Q: What does r²SCAN+rVV10 give for PbGeS2 (Pmc21)?
A: The cell volume per atom is 23 A^3/atom.

Task: estimate the r²SCAN result for ThCO4 (I4_1/amd, tetragonal).
Answer: average sound velocity vm 2.77 km s⁻¹, fastest elastic wave speed in any crystal direction 8.00 km s⁻¹, minimum acoustic velocity v_min over all propagation directions 0.90 km s⁻¹, longitudinal acoustic impedance of the polycrystalline aggregate 42.0 MRayl and κ_min (Cahill, 300 K) 1.03 W/(m·K)

Q: What does r²SCAN+rVV10, for the best-conducting or the mean polarisation give for cesium copper selenide (Cs2Cu3Se3) (Cm, monoclinic)?
A: The lowest plasmon excitation energy (polarization-averaged or polarized along the best-conducting direction) is 1.59 eV.

Task: estimate the r²SCAN result for Y2FeN3 (Immm).
Answer: ΔHf -1.4 eV atom⁻¹

Task: estimate the r²SCAN+rVV10 result for Na2Te3 (Immm).
Answer: calculated density 4.69 g/cm³, formation energy ΔEcp relative to the most competing phases 46 meV/atom and energy of cohesion 2.61 eV atom⁻¹

In experiments on Mo3Ge (Pm-3n), the formation enthalpy is -21 kJ/mol, or -0.0544 eV/atom.
Task: estimate the r²SCAN result for A15 Mo3Ge.
Answer: ΔHf -0.1 eV atom⁻¹

Q: What does r²SCAN give for Cd(SCN)2 (Pnnm, orthorhombic)?
A: The net magnetic moment μ is 0.0 μB/atom.

Task: estimate the r²SCAN result for terbium sulfide (TbS) (Fm-3m, cubic).
Answer: Allen-Dynes logarithmic average frequency ωln calculated with the r2SCAN functional 11.9 meV, London magnetic penetration depth of the defect-free crystal from r2SCAN 36 nm, r2SCAN superconducting coherence length in the clean limit 234 nm, superconducting gap variation over the Fermi surface (r2SCAN) 60 % and electron–phonon coupling constant times mean square phonon energy in r2SCAN 193 meV²